| crystal | system | method | remark | log10 of the forward rate constant in s⁻¹ (200 °C) | log10 of the forward rate constant in s⁻¹ (300 °C) | log10 of the forward rate constant in s⁻¹ (400 °C) | log10 of the backward rate constant in s⁻¹ (300 °C, per site at unit coverages) |
|---|---|---|---|---|---|---|---|
| *Mo(PF)F2 → *Mo(PF)F + *F over Mo(110) | - | harmonic transition-state theory on rev-vdW-DF2 | this method missed its lab check on barriers | 10.0 | 10.3 | 10.5 | 8.3 |
| COOH(ads) → CO2(ads) + H(ads) on Ru(0001) at an O precoverage of 11.8 nm⁻² | 1.02 nm² cell | harmonic transition-state theory on r2SCAN+rVV10//rev-vdW-DF2 | the same calculation in rev-vdW-DF2 missed its lab check on clean surfaces' barriers | -1.8 | 0.8 | 2.6 | -3.1 |